DFT results

When the indium gallium aluminum oxide InGaAl2O6 (R3, no. 146) is calculated with revPBE, the E_form is -2.1 eV atom⁻¹.

When Ga2AsBr (P-6m2, no. 187) is calculated with MACE-MPA-0 (machine-learned potential) (remark: doubtful: it includes the strain energy of another functional's geometry), the E_form is -0.2 eV atom⁻¹.

When Pt3Cu3Al2 intermetallic (R-3m, no. 166) is calculated with DFT (r2SCAN), the E_form is -0.5 eV atom⁻¹.

We ran rSCAN on Cu2MgSi2O6 (R-3, no. 148) (remark: doubtful: it includes the strain energy of another functional's geometry) and found that its E_form is -2.0 eV atom⁻¹.